Computed values

| crystal | symmetry | case | functional | result |
|---|---|---|---|---|
| trigonal ScGaAl2N4 | P3m1, no. 156 | -1% (0001) biaxial strain | GGA-PBEsol | strain along the (0001) plane normal 0.725 % |
| cubic perovskite YAlO3 | Pm-3m | - | optB86b-vdW | directionally averaged hole effective mass (harmonic mean) 0.750 m_0 |
| tetragonal Ba2SrTi3O9 | P4mm, no. 99 | +2.4% (001) biaxial strain | rigid-ion Morse (force field) | mean atomic volume 12.9 Å³ per atom |
| trigonal Mg4S3Te | P3m1, no. 156 | - | GGA-PBEsol | directionally averaged hole effective mass (harmonic mean) 0.449 m_0; VRH shear modulus G 15.70 GPa; VRH Young's modulus 42.68 GPa; elastic stiffness constant C11 75.21 GPa; elastic stiffness constant C12 42.53 GPa |